According to r2SCAN meta-GGA, tetragonal TiCo₂Pt (P4/mmm) (-1.5% (001) biaxial strain) (remark: doubtful) has a perpendicular strain ε⊥ along the (001) normal of 1.624 %.
At the r2SCAN meta-GGA level, tetragonal GeSi₂ (I4₁/amd) (+0.8% (001) biaxial strain) shows a perpendicular strain ε⊥ along the (001) normal of -0.589 %.
At the r2SCAN meta-GGA level, tetragonal AuAg₃ (I4/mmm) (-2% (001) biaxial strain) shows a perpendicular strain ε⊥ along the (001) normal of 2.961 %.
According to r2SCAN meta-GGA, Nb4N5 (I4/m) (+1.6% biaxial strain in the (001) plane) has a perpendicular strain ε⊥ along the (001) normal of -0.751 %.
At the r2SCAN meta-GGA level, tetragonal BaNiPF (P4/nmm) (-0.8% (001) biaxial strain) shows a perpendicular strain ε⊥ along the (001) normal of 0.829 %.
At the r2SCAN meta-GGA level, tetragonal HfPtPdCu (I4̄m2) (+0.8% (001) biaxial strain) shows a perpendicular strain ε⊥ along the (001) normal of -0.844 %.
At the r2SCAN meta-GGA level, tetragonal HfNb₂N (P4/nmm) (+2% (001) biaxial strain) shows a perpendicular strain ε⊥ along the (001) normal of -1.876 %.
According to r2SCAN meta-GGA, SnSi7 (P-4m2) (-1% biaxial strain in the (001) plane) has a perpendicular strain ε⊥ along the (001) normal of 0.752 %.
According to HSE06 hybrid DFT, tetragonal Ba₂HfS₂Se₂ (I4/mmm) (+2.4% (001) biaxial strain) has a perpendicular strain ε⊥ along the (001) normal of -1.262 %.
At the DFT (PBEsol) level, LaNiO2 (P4/mmm) (-0.8% biaxial strain in the (001) plane) shows a perpendicular strain ε⊥ along the (001) normal of 0.557 %.
At the HSE06 hybrid DFT level, tetragonal K₂HgSnSe₄ (I4̄2m) (+3% (001) biaxial strain) shows a perpendicular strain ε⊥ along the (001) normal of -0.509 %.
At the r2SCAN meta-GGA level, tetragonal LaRhAs (I4₁md) (-0.75% (001) biaxial strain) shows a perpendicular strain ε⊥ along the (001) normal of 0.842 %.
At the r2SCAN meta-GGA level, tetragonal TaFePtPd (I4̄m2) (+2% (001) biaxial strain) shows a perpendicular strain ε⊥ along the (001) normal of -2.231 %.
According to r2SCAN meta-GGA, tetragonal HfPt₂Au (I4/mmm) (+0.5% (001) biaxial strain) has a perpendicular strain ε⊥ along the (001) normal of -0.538 %.
At the r2SCAN meta-GGA level, tetragonal LaAgSi (I4₁md) (-1.2% (001) biaxial strain) shows a perpendicular strain ε⊥ along the (001) normal of 0.858 %.
According to r2SCAN meta-GGA, tetragonal Li₂CdSnS₄ (I4̄2m) (-1.5% (001) biaxial strain) has a perpendicular strain ε⊥ along the (001) normal of 1.996 %.
At the r2SCAN meta-GGA level, tetragonal MoPt₄ (I4/m) (-0.5% (001) biaxial strain) shows a perpendicular strain ε⊥ along the (001) normal of 0.552 %.
At the r2SCAN meta-GGA level, tetragonal Ba₄PbO₅ (I4) (+1% (001) biaxial strain) shows a perpendicular strain ε⊥ along the (001) normal of -0.714 %.
At the HSE06 hybrid DFT level, B2AsN (P-4m2) (+0.5% biaxial strain in the (001) plane) shows a perpendicular strain ε⊥ along the (001) normal of -0.228 %.
According to r2SCAN+D3(BJ), Te2O3F2 (P-1) (+2% biaxial strain in the (001) plane) has a perpendicular strain ε⊥ along the (001) normal of -0.661 %.
According to r2SCAN meta-GGA, tetragonal Ni₂CuAl (I4/mmm) (+1% (001) biaxial strain) has a perpendicular strain ε⊥ along the (001) normal of -1.568 %.
According to r2SCAN meta-GGA, tetragonal iron palladium (I4₁/amd) (+1% (001) biaxial strain) has a perpendicular strain ε⊥ along the (001) normal of -1.307 %.
At the DFT (PBEsol) level, tetragonal europium dicarbide (I4/mmm) (+2% (001) biaxial strain) shows a perpendicular strain ε⊥ along the (001) normal of 0.069 %.
According to HSE06 hybrid DFT, tetragonal Ba₂HfSe₄ (I4/mmm) (+0.5% (001) biaxial strain) has a perpendicular strain ε⊥ along the (001) normal of -0.281 %.